DFT results

compound, symmetry, case, theory, "average lattice thermal conductivity at room temperature for a grain size of 50 nm (BTE, machine-learning potential) [W/(m K)]"
HgAl2SiAs4, Pmn2_1, "temperature: 300, grain: 50", "Boltzmann equation in PET-MAD, on a structure that the potential relaxed and DFT didn't", 2.67
Y2O2Te, I4/mmm, "temperature: 300, grain: 50", "Boltzmann equation in PET-MAD, on a structure that the potential relaxed and DFT didn't", 6.80